β-Ga₂O₃(001)/Sn interface by r²SCAN → interfacial energy σ 0.96 J/m2